Computed values

With r2SCAN + harmonic transition-state theory, we obtain for a dangling bond of Ge3≡Ge• type near the Ge(001)/GeO2 interface (1.5 Å into the Ge from interface 2, total charge +1, reaction: Ge-H → bare Ge + H in a nearby bond) (remark: one path at one site in one model; more than one step, with one saddle converged; the products have a lower arrangement; a carrier stays in the bands, so the reacting atoms have another charge; only H's modes are counted; no tunnelling; not checked against measurements) a kinetic isotope effect on the reverse rate, hydrogen over deuterium (at 125 °C) of 1.4 and a kinetic isotope effect on the reverse rate, hydrogen over deuterium (at 400 °C) of 1.4.

Calculations on a regular Si-N bond near the interface of Si3N4 on Si(001) (0.5 Å into the Si from interface 1, total charge 0, reaction: Si-N + H2O → Si-OH + H-N) with r2SCAN + harmonic transition-state theory (remark: one path at one site in one model; only H's modes are counted, with one too many at the saddle; no tunnelling; not checked against measurements) yield a kinetic isotope effect on the reverse rate, hydrogen over deuterium (at 125 °C) of 0.8 and a kinetic isotope effect on the reverse rate, hydrogen over deuterium (at 400 °C) of 0.8.

With r2SCAN + harmonic transition-state theory, we obtain for oxygen vacancy near the a-HfO2/a-In2O3 interface (2.4 Å into the amorphous In2O3 from interface 1, total charge +2, reaction: H in the O vacancy + H on a nearby anion → the vacancy + H2) (remark: one path at one site in one model; may include a change elsewhere in the stack; only H's modes are counted, with one too many at the saddle; no tunnelling; not checked against measurements) a kinetic isotope effect on the reverse rate, hydrogen over deuterium (at 125 °C) of 1.0 and a kinetic isotope effect on the reverse rate, hydrogen over deuterium (at 400 °C) of 1.0.

With r2SCAN + harmonic transition-state theory, we obtain for oxygen vacancy near the a-HfO2/a-InGa3Zn2O8 interface (1.0 Å into the amorphous HfO2 from interface 1, total charge 0, reaction: the O vacancy + H2 → 2 H on its cations) (remark: one path at one site in one model; the H2 is bound to the site; only H's modes are counted; no tunnelling; not checked against measurements) a kinetic isotope effect on the reverse rate, hydrogen over deuterium (at 125 °C) of 1.4 and a kinetic isotope effect on the reverse rate, hydrogen over deuterium (at 400 °C) of 1.4.

With r2SCAN + harmonic transition-state theory, we obtain for the •C≡Si3 defect near the Al2O3/4H-SiC(0001) interface (0.9 Å into the 4H-SiC from interface 2, the C face, (000-1), of 4H-SiC against Al2O3, total charge 0, reaction: C• + H2 → C-H + H) (remark: one path at one site in one model; the released atom ends up bonded, not free; the products have a lower arrangement; only H's modes are counted; no tunnelling; the same calculation in HSE06 missed its lab check) a kinetic isotope effect on the reverse rate, hydrogen over deuterium (at 125 °C) of 2.4 and a kinetic isotope effect on the reverse rate, hydrogen over deuterium (at 400 °C) of 1.8.

With r2SCAN + harmonic transition-state theory, we obtain for Si dangling bond with two N and one O back bonds near the Si(001)/Si4O5N2 interface (4.1 Å into the amorphous Si4O5N2 from interface 1, total charge 0, reaction: Si-F + H2O → Si-OH + HF) (remark: one path at one site in one model; an end point may not be fully relaxed; the path dips below its end; the products have a lower arrangement; only H's modes are counted; no tunnelling; not checked against measurements) a kinetic isotope effect on the reverse rate, hydrogen over deuterium (at 125 °C) of 3.2 and a kinetic isotope effect on the reverse rate, hydrogen over deuterium (at 400 °C) of 2.2.

With r2SCAN + harmonic transition-state theory, we obtain for a Ge DB (Ge_2Si back-bonded) near SiO2/relaxed Si0.25Ge0.75(001) (0.5 Å into the Si0.25Ge0.75 from interface 2, total charge +1, reaction: Ge-H + H in a bond of the channel → bare Ge + H2) (remark: one path at one site in one model; only H's modes are counted; no tunnelling; the same calculation in HSE06 missed its lab check) a kinetic isotope effect on the reverse rate, hydrogen over deuterium (at 125 °C) of 2.6 and a kinetic isotope effect on the reverse rate, hydrogen over deuterium (at 400 °C) of 2.3.

Calculations on oxygen vacancy near the a-ZrO2/a-SiO2 interface (2.0 Å into the amorphous ZrO2 from interface 1, total charge +1, reaction: H in the O vacancy → the vacancy + H on a nearby anion) with r2SCAN + harmonic transition-state theory (remark: one path at one site in one model; the products have a lower arrangement; only H's modes are counted; no tunnelling; not checked against measurements) yield a kinetic isotope effect on the reverse rate, hydrogen over deuterium (at 125 °C) of 5.1 and a kinetic isotope effect on the reverse rate, hydrogen over deuterium (at 400 °C) of 2.7.

Calculations on oxygen vacancy near the a-Al2O3/a-InGa3Zn2O8 interface (5.1 Å into the amorphous Al2O3 from interface 2, total charge +1, reaction: H in the O vacancy → the vacancy + H on a nearby anion) with r2SCAN + harmonic transition-state theory (remark: one path at one site in one model; the products have a lower arrangement; only H's modes are counted; no tunnelling; not checked against measurements) yield a kinetic isotope effect on the reverse rate, hydrogen over deuterium (at 125 °C) of 3.4 and a kinetic isotope effect on the reverse rate, hydrogen over deuterium (at 400 °C) of 2.2.

With r2SCAN + harmonic transition-state theory, we obtain for an O vacancy near the interface of HfO2/SiO2 on Si(001) (0.1 Å into the amorphous HfO2 from interface 2, the first interface of SiO2 with HfO2, total charge +1, reaction: H in the O vacancy → the vacancy + H on a nearby anion) (remark: one path at one site in one model; the products have a lower arrangement; only H's modes are counted, with one too many at the saddle; no tunnelling; not checked against measurements) a kinetic isotope effect on the reverse rate, hydrogen over deuterium (at 125 °C) of 2.2 and a kinetic isotope effect on the reverse rate, hydrogen over deuterium (at 400 °C) of 1.5.

Calculations on an O vacancy near the interface of amorphous SiO2 on amorphous InGaZnO4 (6.4 Å into the amorphous InGaZnO4 from interface 1, total charge +2, reaction: H in the O vacancy + H on a nearby anion → the vacancy + H2) with r2SCAN + harmonic transition-state theory (remark: one path at one site in one model; only H's modes are counted, with one too many at the saddle; no tunnelling; not checked against measurements) yield a kinetic isotope effect on the reverse rate, hydrogen over deuterium (at 125 °C) of 1.3 and a kinetic isotope effect on the reverse rate, hydrogen over deuterium (at 400 °C) of 1.3.

Calculations on an O vacancy near the interface of amorphous Al2O3 on amorphous In3GaZn2O8 (6.7 Å into the amorphous In3GaZn2O8 from interface 2, total charge 0, reaction: the O vacancy + H2 → 2 H on its cations) with r2SCAN + harmonic transition-state theory (remark: one path at one site in one model; an end point may not be fully relaxed; more than one step, with one saddle converged; only H's modes are counted; no tunnelling; not checked against measurements) yield a kinetic isotope effect on the reverse rate, hydrogen over deuterium (at 125 °C) of 1.9 and a kinetic isotope effect on the reverse rate, hydrogen over deuterium (at 400 °C) of 1.6.

Calculations on a Si dangling bond (backed by two Si and one Ge, a centre of the Pb family) near the interface of SiO2 on Si0.75Ge0.25(001) strained to Si (0.9 Å into the Si0.75Ge0.25 from interface 1, total charge 0, reaction: Si-H → bare Si + H in a nearby bond) with r2SCAN + harmonic transition-state theory (remark: one path at one site in one model; more than one step, with one saddle converged; the products have a lower arrangement; only H's modes are counted; no tunnelling; the same calculation in HSE06 missed its lab check) yield a kinetic isotope effect on the reverse rate, hydrogen over deuterium (at 125 °C) of 1.9 and a kinetic isotope effect on the reverse rate, hydrogen over deuterium (at 400 °C) of 1.6.

With r2SCAN + harmonic transition-state theory, we obtain for a Si dangling bond backed by two C and one N near the nitrided SiO2/4H-SiC(11-20) interface (0.6 Å into the 4H-SiC from interface 2, total charge 0, reaction: Si• + H2O → Si-OH + H) (remark: one path at one site in one model; the bonds that change differ from those named; an end point may not be fully relaxed; only H's modes are counted; no tunnelling; not checked against measurements) a kinetic isotope effect on the reverse rate, hydrogen over deuterium (at 125 °C) of 0.9 and a kinetic isotope effect on the reverse rate, hydrogen over deuterium (at 400 °C) of 1.2.

Calculations on a Si dangling bond (backed by one Ge, one O and one Si) near the interface of HfO2/SiO2 on Si0.75Ge0.25(001) strained to Si (0.6 Å into the Si0.75Ge0.25 from interface 1, the upper (001) face of Si0.75Ge0.25 against SiO2, total charge -1, reaction: Si-H + H in a bond of the channel → bare Si + H2) with r2SCAN + harmonic transition-state theory (remark: one path at one site in one model; the bonds that change differ from those named; an end point may not be fully relaxed; more than one step, with one saddle converged; the path dips below its end; only H's modes are counted, with one too many at the saddle; no tunnelling; the same calculation in HSE06 missed its lab check) yield a kinetic isotope effect on the reverse rate, hydrogen over deuterium (at 125 °C) of 1.4 and a kinetic isotope effect on the reverse rate, hydrogen over deuterium (at 400 °C) of 1.4.